| formula | case | method | remark | smallest separation between an Hf atom of the molecule and an H atom of an inhibitor [Å] | h(Hf) of the precursor above the uppermost heavy atom of the unperturbed layer [Å] | net Bader charge of the adsorbed molecule [e] |
|---|---|---|---|---|---|---|
| clean W(110) surface | HfCl4 adsorbed on a full inhibitor layer of butylsilane (bound by SiH3(nBu) → SiC4H11* + ½ H2; 4.7 per nm²), less one molecule per cell,, 1.48 nm² periodic slab model | r²SCAN+rVV10 | the reference layer relaxed to a lower form | 2.85 | -0.6 | -0.02 |